Computed values

CsMgI3 in No. 194 | PBEsol | cell volume per atom: 40 Å3/atom